rhombohedral BiFeO$_{3}$ in R3c, rhombohedral, scandium-on-iron substitution (Sc$_{Fe}$), 1 in every 8 substituted / TASK / total magnetization of the cell 5 μB / maximum site-projected spin moment 4.158 μB
Hg$_{3}$S$_{2}$Se(010) surface in Cmc2$_{1}$, orthorhombic, 3.6 Å thick film / r2SCAN / average distance from each atom to its closest neighbor 2.496 Å / film thickness (nucleus to nucleus) 2.048 Å / shortest interatomic distance 2.471 Å